First-principles data

We ran DFT-HSE06 on As replacing Bi (AsBi) (site 1 of 2) in Sr₂Bi₂O₇ (space group #74) (1/8 substitution) and found that its lattice constant a is 7.695 Å, its lattice constant b is 10.66 Å, its lattice constant c is 7.816 Å, its mean distance from the doped site to its 6 nearest neighbours is 1.871 Å and its change in volume per atom is -2.803 %.